(010) CGe₃Si₂Sn₂ surface in Cm, monoclinic, 7.8 Å film; r2SCAN; N(E) within ~0.2 eV of E_F: 0.298 states/eV per atom
CaCu5-type YCu5 in P6/mmm, neutral Y vacancy, 36-atom cell, Cu-rich; PBEsol; formation energy: 2.19 eV
(10-11) rhombohedral elemental bismuth surface in R-3m, rhombohedral, 14.8 Å film; PBE (remark: doubtful); N(E) within ~0.2 eV of E_F: 0.326 states/eV per atom
(100) B31 nickel monosilicide surface, 13.0 Å film; vdW-DF-C09; N(E) within ~0.2 eV of E_F: 0.443 states/eV per atom
AlLu₄NbO₁₀ in Cc, monoclinic, neutral O vacancy (site 4 of 10), 32-atom cell; PBE; greatest distance moved by any host atom: 0.229 Å
Al3GaP4 in P-43m; MS2; V/N: 20.6 Å^3/atom
(100) ordered Ga₀.₂Al₀.₈Sb surface in Imm2, orthorhombic, 8.7 Å film; SCAN (remark: doubtful: it includes the strain energy of another functional's geometry); E_surf: 0.66 J m⁻²
Mg₅O₇Zn₂ in C2/m, monoclinic; PBE; static ε_r: 14.4
CoCuTe4 in P21/c, (001) surface, 12.7 Å film; MACE-MPA-0 (machine-learned potential); E_surf: 0.28 J m⁻²
Br₃ClFeMg, two-dimensional structure; r2SCAN (remark: doubtful); electron affinity χ: 5.18 eV
(10-10) hexagonal nickel monoantimonide surface, 13.7 Å film; LDA; N(E) within ~0.2 eV of E_F: 0.598 states/eV per atom
C₂N₂Nb₃Ti in P-6m2, hexagonal, neutral N vacancy, 32-atom cell; PBE; mean radial displacement of the defect's first coordination shell (positive outward): 0.033 Å; greatest distance moved by any host atom: 0.146 Å
Ge₅Sn in P3m1, trigonal, Mn at the Sn position, 1 in 4; LDA (remark: doubtful); N(E) within ~0.4 eV of E_F: 0.207 states/eV per atom; spin polarisation of the electronic states near the Fermi level: 8.38 %
GeSi5N8 in I-4, Ga substituting for Si (site 1 of 2), 1 in 10; PBEsol (remark: doubtful: it includes the strain energy of another functional's geometry); substitution energy E_sub: 3.03 eV
As₂GaIn₄Sb₃ in R3m, rhombohedral; MACE-MPA-0 (machine-learned potential); min. optical phonon freq. at Γ (imag. as negative): 26.13 cm⁻¹
(11-20) ordered Ga₀.₅Al₀.₅Sb surface in R3m, rhombohedral, 8.8 Å film; PBE; theoretical direct gap E_g,dir: 1.032 eV
(110) CNV₂ surface in P4/mmm, tetragonal, 4.1 Å film; LDA; E_surf: 1.73 J m⁻²
Ca3SiN in Pm-3m; PET-OMat-S (machine-learned potential); B_0: 55 GPa
(110) ReRuTa₂ surface in Fm-3m, cubic, 6.8 Å film; PBE; vacuum work function: 4.70 eV
In2AlAs3 in Imm2, (100) surface, 8.4 Å film; PBEsol; mean nearest-neighbour distance: 2.509 Å; height difference between the highest and lowest nuclei in the film: 6.904 Å; minimum atomic pair distance r_min: 2.437 Å
cubic trisilicon tetranitride; mBJ; theoretical largest energy gap near the Fermi level: 4.747 eV; theoretical electronic gap between occupied and empty levels: 4.747 eV [experimental value: band gap 5.05 eV (γ, spinel)]
HfO₄Zn₂ in I4₁/amd, tetragonal, N at the O position, 1 in 16; LDA (remark: doubtful); net spin magnetisation per cell: 0.991 Bohr magnetons
(100) CoSi₃Th surface in I4mm, tetragonal, 12.4 Å film; PBEsol; vacuum work function: 3.99 eV
(001) rock-salt thallous bromide surface in Fm-3m, cubic, 16.9 Å film; r2SCAN+SOC; valence band maximum below the vacuum level: 5.67 eV